At the r2SCAN level, manganese replacing boron at the intrinsic stacking fault on the (111) plane in BN (F4̄3m, #216) (defect charge of -1) shows a magnetic moment of Mn at the site nearest the fault plane of 3.96 μB and a magnetic moment of the manganese atom at a site remote from the fault plane of 3.89 μB. According to r2SCAN+rVV10 on rescaled PBEsol geometries, the Mn impurity on the (111) surface of Cu (Fm3̄m, #225) (Mn adatom at an fcc hollow site on the terrace, unreconstructed vicinal (557) surface, A-type steps, terrace width 12.4 Å, one Mn per 7.6 Å of step length) has a magnetic moment on the Mn atom of 4.4 μB. At the RPBE on r2SCAN geometries level, a Mn-for-Ti substitution (Mn_{Ti}) in TiAl₃ intermetallic (I4/mmm, #139) shows a magnetic moment on the Mn atom of 2.50 μB. At the PBEsol on r2SCAN geometries level, Mn migration by the vacancy mechanism in TaSi2 (P6222) (on Ta's site, paired with a vacancy of Ta) shows a magnetic moment of Mn in the lowest-energy state of 0.0 μB. At the optB86b-vdW on r2SCAN geometries level, a Mn-for-Ta substitution (Mn_{Ta}) in TaC (tantalum carbide) (Fm3̄m, #225) shows a magnetic moment on the Mn atom of 2.67 μB. At the optB86b-vdW on r2SCAN geometries level, Mn on Ni's site in NiAl (Pm-3m) shows a magnetic moment on the Mn atom of 1.62 μB. At the r2SCAN level, the complex of two manganese atoms replacing two cobalt atoms in Co (Fm3̄m, #225) (108-site supercell, 3.52 Å apart, on lattice sites 3.51 Å apart, sharing 4 host neighbours, parallel moments) shows a magnetic moment on the Mn atom of 3.45 μB. According to r2SCAN, Mn diffusing interstitially in Ti (P6₃/mmc, #194) has a magnetic moment of Mn in the lowest-energy state of 0.0 μB, a relaxation volume in the lowest-energy state of 13.1 Å³ and a shortest Mn-Ti distance in the lowest-energy state of 2.05 Å. At the r2SCAN level, Mn on Mo's site at the stacking fault on (110) in MoSi2 (I4/mmm) (with a shift of 1/4[1-11]) shows a magnetic moment of the manganese atom at a site remote from the fault plane of 1.45 μB. According to r2SCAN, Mn on Ru's site at the coherent twin boundary on (10-12) in Ru (P63/mmc) (remark: this method probably overstates the magnetism) has a magnetic moment of Mn (on the tighter site in the fault plane) of 2.80 μB and a magnetic moment of the manganese atom at a site remote from the fault plane of 3.12 μB. At the PBEsol on r2SCAN geometries level, Mn migration by the vacancy mechanism in Ta2N (P-31m) (on Ta's site, paired with a vacancy of Ta) shows a μ(Mn) at the transition state of 1.17 μB. According to r2SCAN, Mn on Al's site at the top of the slip by [001] on (110) in RuAl (Pm-3m) (remark: this method probably overstates the magnetism) has a magnetic moment of Mn at the site nearest the fault plane of 3.27 μB and a magnetic moment of the manganese atom at a site remote from the fault plane of 2.96 μB. According to r2SCAN, interstitial H paired with Mn substituting for Al in Al (Fm3̄m, #225) (separated by 4.36 Å, 1 host atom adjacent to both, 4 Al around H, 108-site supercell) has a magnetic moment on the Mn atom of 3.25 μB and a magnetic moment on the H atom of 0.00 μB. According to optB86b-vdW on r2SCAN geometries, Mn on Si's site in TiSi2 (Fddd) has a magnetic moment on the Mn atom of 2.67 μB. At the r2SCAN level, Mn substituting for Zn at the I2 intrinsic stacking fault on (0001) in ZnO (zinc oxide) (P6₃mc, #186) (defect charge of 0) shows a magnetic moment of Mn at the site nearest the fault plane of 4.46 μB and a magnetic moment of the manganese atom at a site remote from the fault plane of 4.47 μB. According to r2SCAN, Mn substituting for Al at the I2 intrinsic stacking fault on (0001) in AlN (aluminum nitride) (P6₃mc, #186) (defect charge of -1) has a magnetic moment of Mn at the site nearest the fault plane of 4.21 μB and a magnetic moment of the manganese atom at a site remote from the fault plane of 4.26 μB. At the PBEsol on r2SCAN geometries level, Mn diffusing interstitially in WN (tungsten nitride) (Pm3̄m, #221) shows a μ(Mn) at the transition state of 0.91 μB. At the optB86b-vdW on r2SCAN geometries level, a Mn-for-Ti substitution (Mn_{Ti}) in TiAlN₂ (titanium aluminum nitride) (I4₁/amd, #141) (ordered phase of the alloy) shows a magnetic moment on the Mn atom of 2.60 μB. At the PBEsol on r2SCAN geometries level, vacancy-mediated Mn diffusion in Ti₂N (titanium nitride) (P4₂/mnm, #136) (on the Ti sublattice, in a pair with one Ti vacancy) shows a μ(Mn) at the transition state of 1.46 μB.